Calculated properties

With r2SCAN+rVV10, we obtain for the reaction W(CO)6 → W(CO)5* + CO at a full inhibitor layer of (dimethylamino)trimethylsilane (bound by SiMe3(NMe2) + H* → SiC3H9* + C2H7N; 2.8 per nm²) on a-SiO2 slab with 4.1 surface OH per nm² (1.45 nm² cell) (remark: an unconfirmed saddle; one patch of a glass that a learned potential made; the slab has a lower form) a net Bader charge of the reacting O atom at the TS of -1.68 e, a net Bader charge of the reacting W atom at the TS of 1.56 e and a net Bader charge of the reacting C atom at the TS of 1.20 e.
With r2SCAN+rVV10, we obtain for the reaction [C4H7O2]* + Ru(tmm)(CO)3 → [C4H7O2]Ru(tmm)(CO)2* + CO (Ru(tmm)(CO)3 = tricarbonyl(trimethylenemethane)ruthenium) at a full inhibitor layer of butanoic acid (bound by nPrCOOH + NH2* → C4H7O2* + NH3; 4.3 per nm²) on a-Si3N4 slab terminated by NH2 (4.3 nm⁻²) and NH (4.3 nm⁻²) (1.16 nm² cell) (remark: one patch of a glass that a learned potential made; the slab has a lower form) a net Bader charge of the reacting O atom at the TS of -1.23 e, a net Bader charge of the reacting Ru atom at the TS of 0.88 e and a net Bader charge of the reacting C atom at the TS of 1.18 e.